Computed values

Q: What does SevenNet-0 (machine-learned potential) give for B2Al4P5As (space group P3m1, trigonal)?
A: The elastic constant C44 is 29.22 GPa, the isotropic Poisson ratio (VRH) is 0.332, the empirically predicted hardness H_V is 5.163 GPa, the isotropic aggregate V_P is 7.011 km s⁻¹, the isotropic aggregate V_S is 3.514 km s⁻¹ and the θ_D from elastic constants is 448.1 K.